Relaxed structures from a DFT study of these cases:
- N on O's site with added H near the interface of amorphous Al2O3 on amorphous InGaZnO4
- N on O's site near the interface of amorphous Al2O3 on amorphous InGaZnO4

They can include metastable forms and reference structures, such as a clean host or a free molecule. Learned potentials proposed many of the starting structures, and made any amorphous part.

A periodic cell (Al52Ga20HIn20NO157Zn20, charge +3, net moment 1 μB), relaxed in r2SCAN:
271
Lattice="11 0 0 0 11 0 0 0 25.6374" pbc="T T T"
Ga 8.305 3.603 0.282
O 7.61 9.431 0.272
O 0.276 10.014 0.304
In 2.625 3.883 0.504
Zn 6.903 0.202 0.574
Zn 3.539 0.419 0.565
O 5.72 7.183 0.707
Ga 5.721 5.274 1.023
O 9.079 5.142 1.087
In 0.004 6.07 1.08
In 3.564 7.449 1.105
O 1.377 7.711 1.109
In 9.463 9.01 1.059
O 5.867 3.06 1.218
O 3.879 5.324 1.312
O 3.363 9.732 1.523
O 3.231 2.103 1.586
O 9.018 2.481 1.623
Zn 10.894 2.854 1.656
Zn 1.499 9.623 1.866
O 0.715 1.109 2.217
O 0.985 4.4 2.17
O 5.855 0.09 2.305
O 9.806 7.422 2.493
Ga 5.536 1.899 2.552
O 8.993 10.446 2.566
O 6.487 5.444 2.754
Zn 8.574 5.704 2.921
Ga 2.306 1.729 3.139
O 4.295 7.626 3.111
Ga 10.508 0.224 3.262
In 4.28 9.763 3.426
Zn 8.617 2.697 3.466
O 0.551 9.668 3.577
O 4.329 2.598 3.838
O 1.329 6.731 3.768
O 6.953 1.792 3.914
Zn 5.044 4.59 3.874
Ga 1.533 4.869 3.904
Ga 10.931 7.889 3.916
O 2.923 0.257 4.038
In 6.152 7.185 4.046
In 7.459 10.691 3.974
O 9.357 4.298 4.256
O 1.587 2.889 4.382
O 9.924 1.416 4.52
O 3.318 5.07 4.522
O 6.048 9.278 4.505
Zn 3.111 7.049 4.66
O 8.07 6.852 4.784
H 4.074 1.235 5.249
Zn 1.794 10.162 5.202
N 4.412 2.203 5.258
Zn 10.806 3.246 5.308
O 6.399 4.253 5.265
O 3.221 8.887 5.29
Ga 6.268 2.472 5.605
O 10.674 8.096 5.694
O 0.962 4.826 5.815
O 8.459 10.198 5.803
In 8.301 5.014 5.917
O 5.144 6.735 5.887
In 2.814 3.639 6.143
In 9.786 0.741 6.544
In 8.753 8.127 6.522
O 7.514 1.679 6.604
In 4.864 8.643 6.611
Zn 0.376 6.418 6.691
O 0.709 10.708 6.719
O 5.071 10.725 7
O 10.133 2.778 7.083
Zn 5.618 5.397 7.287
O 9.472 6.184 7.271
O 4.279 4.065 7.541
O 6.951 8.547 7.548
O 1.611 7.582 7.568
In 7.11 10.734 7.562
O 2.142 2.552 7.826
O 7.389 4.534 7.753
Ga 0.599 9.098 7.757
Zn 1.659 0.696 8.251
O 8.86 0.493 8.427
O 9.878 8.834 8.372
In 7.941 2.618 8.521
Ga 4.157 2.652 8.73
O 4.276 8.671 8.737
In 0.271 3.24 8.834
Ga 4.551 10.509 8.785
O 5.914 1.99 8.863
Zn 8.571 5.576 8.947
O 5.673 6.199 9.148
O 1.624 9.794 9.216
O 3.489 0.866 9.306
Zn 2.427 7.876 9.302
O 0.34 1.286 9.627
O 9.344 3.88 9.639
In 6.34 8.15 9.577
O 6.233 10.323 9.654
Ga 9.88 8.03 10.047
O 1.384 4.239 10.242
O 8.216 7.104 10.17
Ga 4.597 5.382 10.348
In 9.703 0.325 10.388
O 4.124 3.606 10.36
O 0.412 7.158 10.367
Zn 6.187 1.156 10.597
O 8.056 1.643 10.619
O 3.193 6.689 10.65
Zn 2.298 10.916 10.688
Ga 2.536 3.232 11.313
O 9.69 9.455 11.264
In 1.302 5.85 11.65
In 8.986 3.108 11.663
O 2.226 1.507 11.78
O 3.221 9.574 11.856
O 5.382 5.979 11.98
Zn 7.477 6.413 11.959
Ga 4.222 7.583 11.964
O 5.779 8.595 12.014
O 5.224 1.226 12.223
O 10.88 3.412 12.374
O 8.116 4.733 12.489
O 10.137 1.114 12.562
O 2.686 4.5 12.625
Zn 4.905 10.387 12.553
Ga 0.94 1.255 13.039
Ga 9.74 8.967 13.046
O 8.225 7.838 13.18
Zn 4.339 4.91 13.435
O 3.173 7.402 13.422
O 0.466 8.233 13.371
Ga 2.176 9.107 13.354
O 0.267 5.604 13.501
Ga 5.93 2.048 13.668
O 7.791 2.238 13.685
Ga 6.641 8.506 13.811
O 1.425 10.734 13.923
O 5.852 3.858 13.973
Al 7.705 4.129 14.096
O 6.205 10.255 14.112
Al 0.011 3.989 14.164
O 0.887 2.456 14.368
O 9.478 10.015 14.525
Al 0.499 6.926 14.604
In 9.274 1.137 14.775
O 9.362 3.783 14.888
O 7.417 5.636 15.059
O 3.074 9.25 15.073
O 5.679 7.658 15.227
O 4.099 5.739 15.311
Al 3.583 7.529 15.295
O 5.315 1.512 15.368
O 1.905 6.755 15.597
O 10.124 7.267 15.611
Al 1.918 10.453 15.67
Al 6.148 10.988 15.717
O 3.044 3.427 15.79
Al 5.786 5.767 15.85
O 0.646 4.309 15.969
Al 2.425 5.073 16.042
Al 9.785 9.031 16.007
Al 1.384 2.542 16.091
Al 8.563 6.544 16.11
O 7.811 0.353 16.212
O 2.232 1.026 16.287
O 8.132 8.336 16.316
Al 4.569 2.81 16.398
O 0.421 9.688 16.352
O 10.489 1.9 16.492
Al 9.726 3.573 16.706
O 5.702 4.167 16.776
O 5.478 9.789 16.811
Al 6.486 8.286 16.944
O 8.886 5.167 17.211
O 8.018 2.835 17.259
O 3.889 7.67 17.263
O 6.656 6.457 17.363
Al 7.232 4.353 17.644
O 2.681 10.171 17.648
Al 7.876 1.173 17.78
O 2.462 5.239 17.811
Al 4.132 9.312 17.838
O 4.263 1.969 17.902
O 1.511 2.615 18.033
Al 2.607 1.072 18.12
Al 0.934 9.59 18.063
Al 2.697 6.881 18.347
O 10.293 3.535 18.497
O 10.159 9.1 18.545
O 6.452 0.556 18.625
Al 10.86 1.804 18.63
O 1.35 7.966 18.561
Al 1.133 4.327 18.658
O 6.732 8.539 18.717
O 0.855 0.222 18.803
O 9.298 0.832 18.753
O 0.097 5.766 18.901
Al 9.434 5.072 19.228
Al 7.192 6.829 19.165
O 7.44 4.779 19.345
Al 10.68 7.458 19.292
Al 5.085 1.546 19.436
O 8.926 6.861 19.351
O 4.522 9.352 19.619
Al 9.447 10.307 19.623
Al 6.359 10.001 19.778
O 3.322 0.895 19.853
O 3.438 6.738 19.943
O 1.875 4.248 20.34
O 0.441 1.917 20.427
O 5.941 2.843 20.413
O 5.938 6.426 20.364
O 7.973 10.188 20.497
Al 0.962 0.2 20.689
Al 4.818 7.779 20.739
Al 6.138 4.658 20.79
O 5.562 0.385 20.862
O 9.763 4.709 20.949
O 2.068 9.76 20.855
Al 3.747 10.486 20.903
O 0.107 7.478 21.022
O 10.441 10.35 21.031
Al 2.942 5.477 21.072
Al 1.298 2.99 21.459
O 6.157 8.823 21.464
Al 6.565 1.705 21.739
O 4.379 4.598 21.654
Al 0.048 5.767 21.827
Al 1.678 8.152 21.777
O 3.602 8.182 22.029
Al 7.594 9.594 22.108
O 8.234 2.321 22.161
O 1.809 6.254 22.177
O 7.184 4.837 22.308
Al 8.864 4.143 22.38
O 0.98 0.465 22.525
O 2.715 2.439 22.453
O 0.419 3.907 22.645
O 3.89 10.889 22.713
Al 10.579 10.158 22.783
Al 4.151 3.364 22.904
O 9.052 9.001 22.933
O 7.065 0.109 23.019
O 5.61 2.372 23.106
O 9.804 5.894 23.125
Al 2.502 0.83 23.215
O 0.784 8.87 23.281
Al 8.562 1.554 23.741
Al 6.599 5.71 23.738
O 5.049 6.404 23.694
Al 4.167 7.873 23.651
Al 5.38 10.791 23.676
Al 9.281 7.419 23.759
O 9.929 0.424 24.05
O 9.262 3.458 24.164
O 5.405 9.098 24.233
Al 0.046 3.818 24.326
O 7.606 7.106 24.252
O 4.069 3.432 24.677
O 2.847 8.027 24.778
O 2.149 0.531 24.874
Al 5.699 2.59 25.024
Al 1.079 8.405 25.006
O 7.486 1.877 25.141
O 6.688 4.528 25.129
Al 0.404 0.67 25.161
O 5.191 0.749 25.176
O 1.021 4.985 25.203
O 10.306 7.675 25.204
Al 6.572 8.189 25.22
O 0.409 2.43 25.391

A periodic cell (Al52Ga20HIn20NO157Zn20, charge +3, net moment 1 μB), relaxed in r2SCAN:
271
Lattice="11 0 0 0 11 0 0 0 25.6374" pbc="T T T"
Ga 8.394 3.634 0.207
O 0.312 10.103 0.172
O 7.547 9.519 0.278
In 2.611 3.88 0.524
Zn 3.608 0.441 0.632
Zn 6.897 0.299 0.713
O 5.698 7.181 0.701
Ga 5.79 5.277 0.986
In 3.56 7.5 1.049
In 9.435 9.196 1.017
O 1.369 7.77 1.123
O 5.834 3.171 1.157
O 9.04 5.173 1.167
In 10.97 6.119 1.175
O 3.907 5.286 1.421
O 9.14 2.477 1.507
Zn 0.027 2.656 1.511
O 3.306 9.792 1.614
O 3.328 2.106 1.783
Zn 1.411 9.791 1.801
O 0.998 4.253 2.157
O 5.73 0.267 2.357
O 0.817 1.055 2.417
O 9.581 7.563 2.415
Ga 5.334 2.072 2.501
O 8.898 10.604 2.57
O 6.383 5.47 2.81
Zn 8.453 5.804 2.931
O 4.232 7.609 3.059
Ga 10.413 0.28 3.345
Ga 2.355 1.733 3.33
Zn 8.748 2.85 3.31
Zn 4.54 4.721 3.322
In 4.307 9.778 3.44
O 0.886 6.605 3.541
O 0.426 9.653 3.531
O 7.075 2.064 3.71
Ga 1.238 4.799 3.928
Ga 10.624 7.932 3.879
O 4.53 2.843 4.015
Zn 2.666 7.172 4.131
In 6.095 7.221 4.102
In 7.339 10.927 4.118
O 3.033 0.311 4.335
O 9.424 4.342 4.309
O 6.104 9.273 4.303
O 1.585 2.909 4.52
O 3.081 5.261 4.452
O 9.892 1.428 4.667
O 8.025 6.836 4.791
O 3.009 8.755 5.138
Zn 1.587 10.028 5.131
Ga 6.029 2.622 5.169
Zn 10.715 3.136 5.453
O 6.286 4.342 5.615
O 10.597 8.07 5.664
O 5.989 0.883 5.796
H 4.509 6.008 5.759
O 8.431 10.243 5.82
O 0.796 4.85 5.882
In 8.32 5.066 5.941
O 5.073 6.764 5.99
Zn 3.969 0.584 6.069
In 2.724 3.883 6.11
In 9.864 0.519 6.725
Zn 0.302 6.521 6.744
In 8.749 8.244 6.655
O 0.744 10.636 6.705
O 3.423 2.151 7.002
In 3.824 8.139 7.003
O 10.181 2.579 7.236
O 4.392 10.171 7.301
O 9.411 6.258 7.36
O 1.727 7.661 7.545
N 3.938 4.691 7.638
Zn 5.864 4.956 7.57
In 6.597 10.69 7.574
O 6.997 8.601 7.666
O 7.661 4.276 7.791
Ga 0.818 9.287 7.95
O 8.5 0.448 8.332
O 6.045 1.747 8.54
O 3.401 5.484 8.536
O 10.101 8.876 8.489
Ga 4.289 2.355 8.626
In 8.03 2.48 8.707
In 0.16 2.977 9.072
Zn 8.587 5.487 9.074
O 4.241 8.18 9.079
Ga 4.016 10.069 9.222
O 6.02 5.954 9.265
O 2.005 9.612 9.341
O 0.06 0.939 9.495
O 3.606 0.866 9.547
Zn 2.169 7.501 9.571
In 6.379 8.039 9.605
O 5.91 10.199 9.712
O 9.367 3.777 9.8
O 1.714 3.819 9.989
Ga 9.968 7.898 10.092
Zn 1.775 0.339 10.17
O 4.429 3.44 10.179
O 8.3 7.058 10.22
Ga 4.558 5.352 10.267
O 0.397 6.802 10.312
In 9.441 0.158 10.499
Zn 6.026 1.027 10.509
O 7.923 1.589 10.712
O 3.082 6.459 10.895
Ga 2.926 2.939 11.211
O 9.784 9.311 11.307
In 1.222 5.318 11.641
O 2.114 1.398 11.705
O 3.388 9.404 11.832
In 9.063 2.972 11.858
O 5.368 5.921 11.949
Zn 7.427 6.349 11.981
Ga 4.208 7.54 12.003
O 5.884 8.469 12.037
O 5.199 1.224 12.224
O 10.922 3.692 12.293
O 10.06 1.006 12.512
O 2.867 4.181 12.52
O 8.08 4.662 12.489
Zn 4.953 10.337 12.523
Ga 0.858 1.257 12.988
Ga 9.791 8.893 13.122
O 8.285 7.761 13.251
Ga 2.265 9.129 13.307
Zn 4.359 4.91 13.425
O 0.542 8.255 13.397
O 3.241 7.398 13.536
Ga 5.957 2.04 13.65
O 0.676 5.593 13.689
O 7.831 2.224 13.75
Ga 6.681 8.465 13.81
O 1.452 10.749 13.867
O 5.863 3.833 14.02
Al 0.023 4.02 14.1
Al 7.704 4.134 14.125
O 6.26 10.233 14.093
O 0.752 2.412 14.37
O 9.498 9.984 14.57
Al 0.661 6.999 14.659
In 9.322 1.097 14.811
O 9.393 3.877 14.883
O 7.417 5.636 15.092
O 3.103 9.298 15.096
O 5.334 1.494 15.349
O 4.108 5.732 15.328
Al 3.633 7.565 15.335
O 5.714 7.66 15.265
O 10.199 7.279 15.586
Al 1.904 10.482 15.599
Al 6.186 10.982 15.692
O 3.03 3.42 15.766
O 1.967 6.83 15.787
Al 5.786 5.773 15.882
Al 8.646 6.531 16.048
Al 1.364 2.54 16.081
O 0.645 4.278 16.067
Al 2.441 5.08 16.056
Al 9.818 9.017 16.055
O 7.838 0.359 16.23
O 2.208 1.024 16.288
Al 4.586 2.821 16.348
O 8.179 8.285 16.358
O 0.452 9.71 16.361
O 10.483 1.905 16.541
Al 9.784 3.624 16.702
O 5.715 4.162 16.789
O 5.531 9.807 16.819
Al 6.511 8.272 16.953
O 8.924 5.211 17.226
O 8.05 2.881 17.258
O 3.952 7.714 17.288
O 6.626 6.444 17.418
Al 7.255 4.402 17.639
O 2.714 10.219 17.723
Al 7.907 1.219 17.774
O 2.511 5.236 17.832
Al 4.169 9.362 17.834
O 4.278 1.976 17.857
Al 2.636 1.096 18.109
O 1.524 2.604 18.065
Al 0.973 9.628 18.064
Al 2.709 6.911 18.298
O 10.317 3.556 18.532
O 10.173 9.127 18.541
O 6.483 0.601 18.63
Al 10.872 1.823 18.639
Al 1.152 4.344 18.632
O 1.374 8.008 18.583
O 6.762 8.566 18.73
O 9.302 0.87 18.796
O 0.841 0.231 18.861
O 0.124 5.788 18.925
Al 7.22 6.853 19.168
Al 9.457 5.089 19.256
Al 10.7 7.484 19.289
Al 5.101 1.592 19.392
O 7.468 4.803 19.357
O 8.952 6.881 19.393
O 4.554 9.412 19.627
Al 9.477 10.333 19.635
O 3.37 0.953 19.85
Al 6.394 10.049 19.755
O 3.458 6.787 19.91
O 1.912 4.277 20.316
O 5.92 2.913 20.377
O 5.958 6.472 20.373
O 0.471 1.926 20.522
O 8 10.185 20.512
Al 0.963 0.233 20.724
Al 4.82 7.821 20.711
Al 6.148 4.715 20.769
O 5.61 0.447 20.865
Al 3.803 10.558 20.9
O 9.78 4.707 20.988
Al 2.957 5.528 21.031
O 0.13 7.534 21.015
O 2.101 9.879 20.973
O 10.46 10.394 21.074
Al 1.346 3.063 21.457
O 6.133 8.853 21.493
Al 6.519 1.816 21.691
O 4.379 4.646 21.653
Al 0.066 5.812 21.828
Al 1.694 8.178 21.784
O 3.605 8.199 22.018
Al 7.582 9.575 22.1
O 8.19 2.32 22.206
O 1.834 6.298 22.152
O 7.189 4.868 22.295
O 2.744 2.43 22.428
Al 8.852 4.141 22.403
O 0.534 4.009 22.656
O 3.959 10.909 22.715
O 0.937 0.465 22.83
Al 10.511 10.079 22.795
Al 4.134 3.422 22.903
O 9.027 8.965 22.914
O 7.08 0.067 23.087
O 5.598 2.43 23.101
O 9.854 5.969 23.13
Al 2.596 0.849 23.24
O 0.758 8.836 23.281
Al 4.16 7.878 23.633
Al 8.376 1.33 23.69
Al 6.604 5.752 23.713
O 5.035 6.407 23.712
Al 5.397 10.784 23.735
Al 9.28 7.432 23.8
O 9.801 0.344 24.009
O 9.313 3.631 24.164
Al 0.083 3.905 24.31
O 7.594 7.142 24.274
O 5.366 9.098 24.277
O 4.045 3.473 24.686
Al 0.488 0.678 24.754
O 2.832 8.039 24.765
O 2.3 0.617 24.92
Al 5.72 2.646 25
Al 1.048 8.425 25.015
O 7.494 1.928 25.129
O 6.727 4.569 25.084
O 5.223 0.797 25.198
O 0.485 2.414 25.239
Al 6.566 8.223 25.246
O 1.013 5.038 25.286
O 10.273 7.738 25.253

A periodic cell (Al52Ga20HIn20NO157Zn20, charge +4), relaxed in r2SCAN:
271
Lattice="11 0 0 0 11 0 0 0 25.6374" pbc="T T T"
Ga 8.385 3.636 0.2
O 0.3 10.108 0.171
O 7.535 9.532 0.278
In 2.6 3.897 0.498
Zn 3.6 0.45 0.624
Zn 6.889 0.309 0.725
O 5.71 7.196 0.713
Ga 5.798 5.293 0.974
In 3.569 7.514 1.032
In 9.42 9.21 1.007
O 1.368 7.776 1.126
O 5.825 3.185 1.168
O 9.032 5.17 1.178
In 10.95 6.137 1.156
O 3.906 5.3 1.393
O 9.128 2.477 1.508
Zn 0.01 2.677 1.49
O 3.29 9.813 1.622
O 3.332 2.118 1.789
Zn 1.393 9.784 1.794
O 0.976 4.27 2.146
O 5.723 0.286 2.389
O 0.787 1.055 2.386
O 9.538 7.58 2.425
Ga 5.314 2.095 2.517
O 8.865 10.612 2.577
O 6.379 5.487 2.818
Zn 8.44 5.821 2.933
O 4.23 7.621 3.051
Ga 10.384 0.298 3.327
Ga 2.317 1.712 3.286
Zn 8.724 2.885 3.293
Zn 4.523 4.746 3.266
In 4.301 9.797 3.434
O 0.842 6.628 3.537
O 0.4 9.672 3.529
O 7.057 2.102 3.718
Ga 1.186 4.825 3.906
Ga 10.586 7.96 3.881
O 4.517 2.891 4.049
Zn 2.62 7.213 4.059
In 6.087 7.236 4.108
In 7.319 10.945 4.125
O 9.398 4.35 4.332
O 6.075 9.288 4.345
O 3.029 0.349 4.351
O 3.061 5.296 4.39
O 1.552 2.887 4.476
O 9.882 1.421 4.678
O 7.997 6.84 4.842
O 2.978 8.783 5.092
Zn 1.568 10.069 5.114
Ga 6.03 2.651 5.186
Zn 10.691 3.143 5.452
H 4.355 6.087 5.612
O 6.257 4.358 5.685
O 10.587 8.076 5.671
O 6.011 0.907 5.804
In 2.78 3.825 5.928
O 0.822 4.829 5.856
O 8.385 10.241 5.856
In 8.294 5.056 5.976
O 4.985 6.734 5.98
Zn 4.005 0.636 6.051
In 9.859 0.51 6.719
Zn 0.325 6.504 6.715
In 8.742 8.216 6.663
O 0.745 10.639 6.713
In 3.81 8.214 6.94
O 3.61 2.284 7.011
O 10.149 2.585 7.237
O 4.398 10.223 7.289
O 9.447 6.221 7.359
N 3.809 4.867 7.541
O 1.742 7.649 7.529
Zn 5.815 5.034 7.593
In 6.641 10.656 7.555
O 6.98 8.549 7.671
O 7.606 4.313 7.867
Ga 0.807 9.263 7.934
O 8.53 0.432 8.349
O 3.122 5.341 8.42
O 10.096 8.85 8.487
O 6.108 1.67 8.581
Ga 4.373 2.226 8.684
In 8.061 2.481 8.707
O 4.217 8.178 9.011
In 0.183 2.966 9.051
Zn 8.678 5.467 9.081
Ga 4.021 10.051 9.209
O 5.867 5.964 9.3
O 1.988 9.594 9.337
O 3.57 0.825 9.546
O 0.094 0.937 9.481
Zn 2.193 7.551 9.597
In 6.356 8.015 9.621
O 5.909 10.16 9.703
O 9.408 3.762 9.801
O 1.74 3.823 9.962
O 4.42 3.437 10.116
Ga 9.97 7.884 10.096
Zn 1.762 0.287 10.214
O 8.297 7.026 10.209
O 0.427 6.814 10.322
In 9.487 0.15 10.495
Ga 4.612 5.286 10.467
Zn 6.147 0.921 10.562
O 7.977 1.584 10.715
O 3.143 6.457 10.864
Ga 2.922 2.912 11.182
O 9.789 9.297 11.307
In 1.247 5.331 11.647
O 2.125 1.386 11.714
O 3.376 9.395 11.836
In 9.103 2.96 11.876
Zn 7.482 6.348 12.018
Ga 4.22 7.54 12.037
O 5.882 8.47 12.029
O 5.408 5.918 12.058
O 5.224 1.213 12.21
O 10.949 3.725 12.289
O 2.96 4.216 12.422
O 10.096 1.005 12.505
O 8.083 4.634 12.48
Zn 4.923 10.336 12.555
Ga 0.882 1.241 13.018
Ga 9.801 8.892 13.128
O 8.288 7.768 13.246
Ga 2.261 9.118 13.323
O 0.544 8.239 13.397
Zn 4.356 4.883 13.514
O 3.23 7.382 13.544
Ga 5.977 2.015 13.655
O 7.852 2.206 13.75
O 0.755 5.581 13.707
Ga 6.682 8.465 13.815
O 1.462 10.737 13.89
O 5.879 3.804 14.028
Al 0.046 4.029 14.107
Al 7.713 4.124 14.127
O 6.253 10.232 14.092
O 0.81 2.44 14.355
O 9.504 9.977 14.574
Al 0.674 6.994 14.672
In 9.318 1.081 14.833
O 9.41 3.883 14.87
O 7.42 5.634 15.082
O 3.127 9.295 15.09
O 5.333 1.484 15.348
O 4.118 5.734 15.347
Al 3.643 7.564 15.35
O 5.718 7.661 15.264
O 10.2 7.266 15.58
Al 1.932 10.47 15.63
Al 6.182 10.974 15.7
O 3.043 3.431 15.759
O 1.975 6.838 15.807
Al 5.801 5.777 15.898
Al 1.376 2.541 16.08
O 0.65 4.279 16.073
Al 2.44 5.083 16.071
Al 8.646 6.524 16.053
Al 9.826 9.007 16.063
O 7.835 0.343 16.237
O 2.224 1.03 16.284
Al 4.595 2.819 16.35
O 8.185 8.282 16.354
O 0.462 9.697 16.36
O 10.494 1.902 16.512
Al 9.793 3.62 16.698
O 5.726 4.16 16.79
O 5.532 9.801 16.824
Al 6.522 8.275 16.962
O 8.059 2.865 17.246
O 8.925 5.199 17.223
O 3.96 7.708 17.294
O 6.638 6.449 17.417
Al 7.265 4.381 17.645
O 2.713 10.21 17.695
Al 7.909 1.209 17.779
O 2.517 5.231 17.841
Al 4.171 9.356 17.841
O 4.282 1.976 17.857
Al 2.64 1.094 18.108
O 1.525 2.601 18.062
Al 0.972 9.62 18.067
Al 2.713 6.907 18.304
O 10.318 3.546 18.53
O 10.173 9.121 18.536
O 6.484 0.598 18.634
Al 1.156 4.34 18.637
O 1.379 8.004 18.593
Al 10.88 1.819 18.654
O 6.771 8.566 18.735
O 9.312 0.861 18.788
O 0.852 0.227 18.857
O 0.125 5.781 18.926
Al 7.225 6.85 19.171
Al 9.459 5.082 19.259
Al 10.702 7.476 19.292
Al 5.1 1.588 19.394
O 7.471 4.793 19.358
O 8.956 6.873 19.39
O 4.554 9.408 19.628
Al 9.476 10.325 19.634
O 3.371 0.942 19.844
Al 6.394 10.046 19.761
O 3.463 6.782 19.913
O 1.917 4.271 20.317
O 5.916 2.909 20.38
O 5.962 6.468 20.372
O 0.473 1.92 20.52
O 8 10.19 20.517
Al 0.966 0.227 20.721
Al 4.822 7.817 20.711
Al 6.146 4.711 20.768
O 5.606 0.442 20.869
Al 3.806 10.553 20.905
O 9.776 4.706 20.994
Al 2.958 5.525 21.035
O 0.128 7.529 21.017
O 2.103 9.877 20.977
O 10.464 10.389 21.07
Al 1.35 3.058 21.456
O 6.135 8.85 21.493
Al 6.514 1.81 21.693
O 4.382 4.646 21.659
Al 0.069 5.809 21.832
Al 1.693 8.174 21.783
O 3.607 8.199 22.017
Al 7.581 9.576 22.103
O 8.185 2.316 22.205
O 1.837 6.298 22.153
O 7.187 4.866 22.295
O 2.745 2.423 22.425
Al 8.841 4.123 22.395
O 0.539 4.008 22.651
O 3.956 10.908 22.722
O 0.931 0.465 22.833
Al 10.51 10.083 22.794
Al 4.135 3.414 22.899
O 9.027 8.968 22.918
O 7.077 0.068 23.091
O 5.596 2.422 23.107
O 9.875 5.968 23.148
Al 2.591 0.845 23.24
O 0.753 8.835 23.282
Al 4.16 7.886 23.63
Al 8.368 1.33 23.693
Al 6.605 5.756 23.708
O 5.037 6.416 23.732
Al 5.396 10.791 23.74
Al 9.285 7.434 23.797
O 9.796 0.35 24.013
O 9.305 3.631 24.16
Al 0.071 3.926 24.298
O 7.598 7.144 24.273
O 5.363 9.104 24.28
Al 0.48 0.691 24.749
O 4.042 3.472 24.683
O 2.831 8.054 24.765
O 2.29 0.626 24.923
Al 5.715 2.649 25.005
Al 1.045 8.432 25.011
O 7.487 1.934 25.134
O 6.726 4.572 25.084
O 5.222 0.799 25.21
O 0.485 2.433 25.231
Al 6.567 8.227 25.239
O 1.005 5.055 25.279
O 10.268 7.742 25.262
